First-principles data

compound & symmetry & functional & remark & energy of mixing from PtS2 and PtSe2 in the R-3m structure [meV/atom] \\
\hline
PtSeS & P2/m & PET-OMAD-S (machine-learned potential) & doubtful: it includes the strain energy of another functional's geometry & 3.678 \\